Calculated properties

| crystal | symmetry | theory | result |
|---|---|---|---|
| CoAlAm₃S₇ | P6₃, No. 173 | r2SCAN meta-GGA | on-site magnetic moment m_Co 0.49 μ_B; on-site magnetic moment m_Am 6.00 μ_B |
| SrTe₃ | P4/mmm, No. 123 | r2SCAN+rVV10 | ratio of absorption cross-section to particle volume for a small sphere suspended in water at wavelengths of 400 to 700 nm 76 μm²/μm³; ratio of absorption cross-section to particle volume for a small sphere suspended in water at wavelengths of 700 to 1350 nm 0.89 μm²/μm³ |
| ZrVAg | P4/nmm, No. 129 | r2SCAN meta-GGA | N(EF) 0.85 per eV per atom |
| KNaPtP₂ | Cmcm, No. 63 | r2SCAN meta-GGA | cohesive energy per atom with spin-orbit coupling (SOC) 3.41 eV per atom |
| Na₄MgF₆ | R-3c, No. 167 | r2SCAN meta-GGA | electron density-of-states effective mass 0.58 m_0; effective conduction band density of states (300 K) 1.1e+19 cm^-3; splitting between the lowest and second-lowest conduction bands 3.22 eV; hole effective mass 17 m_0; density of states effective mass of holes 31 m_0; 300 K effective density of valence-band states NV 4.3e+21 cm^-3 |
| LaPd₂ZnAl | I-4m2, No. 119 | r2SCAN meta-GGA | imaginary part of the interband dielectric function at 0.5 eV 94; imaginary part of the interband dielectric function at 0.75 eV 51; imaginary part of the interband dielectric function at 1 eV 41; imaginary part of the interband dielectric function at 1.25 eV 29; imaginary part of the interband dielectric function at 1.5 eV 17; imaginary part of the interband dielectric function at 2 eV 9.4 |
| Sr₂AuZn₄Ga₃ | P-4m2, No. 115 | r2SCAN meta-GGA | atomic volume 20.4 A^3/atom |
| Ti₂CAs | P6₃/mmc, No. 194 | r2SCAN meta-GGA | Vzz(Ti) -0.11 ×10²¹ V/m²; EFG asymmetry parameter η at the Ti site 0.00; magnitude of CQ(Ti) 0.654 MHz; highest pure quadrupole resonance frequency of titanium 0.140 MHz; Vzz(C) 0.13 ×10²¹ V/m²; EFG asymmetry parameter η at the C site 0.00 |